At the r²SCAN level, the (010) surface of HfIrAl2 (Cmcm) (14.3 Å film) shows an average DOS within approximately ±0.2 eV of the Fermi level of 0.330 states/eV per atom.

At the r²SCAN level, a slab cut parallel to the (110) plane of Rh4Ir (about 8 Å thick ({210} on the underlying cubic axes), with Co for the outermost Rh) shows an average DOS within approximately ±0.2 eV of the Fermi level of 1.182 states/eV per atom, a degree of spin polarisation around EF of -3.43 % and a maximum spin magnetic moment on a single atom of 2.178 μB.

According to HISS, a (1 1 0) slab of PdPtFe2 (P4/mmm) (5.7 Å film) (remark: doubtful: the run may have ended in a false, metastable or unconverged electronic or spin state) has an average DOS within approximately ±0.2 eV of the Fermi level of 0.325 states/eV per atom, a degree of spin polarisation around EF of -29.93 % and a maximum spin magnetic moment on a single atom of 3.639 μB.

At the SG4 level, Al5NiSc3 (P-62m) shows an average DOS within approximately ±0.2 eV of the Fermi level of 0.361 states/eV per atom.

According to r2SCAN+D3(BJ)-ATM+SOC, the (110) surface of Y8C4Bi (C2/m) (10.4 Å film) has an average DOS within approximately ±0.2 eV of the Fermi level of 0.720 states/eV per atom.

At the HSE level, GaCoMn (I4mm) shows an average DOS within approximately ±0.2 eV of the Fermi level of 0.194 states/eV per atom, a degree of spin polarisation around EF of 22.04 % and a maximum spin magnetic moment on a single atom of 3.768 μB.

At the GGA-PBEsol level, the (110) surface of MnRuIrGe (F-43m) (8.5 Å film) shows an average DOS within approximately ±0.2 eV of the Fermi level of 0.659 states/eV per atom, a degree of spin polarisation around EF of 36.70 % and a maximum spin magnetic moment on a single atom of 3.677 μB.

According to HISS, Ir5Ti (Cmmm) has an average DOS within approximately ±0.2 eV of the Fermi level of 0.554 states/eV per atom.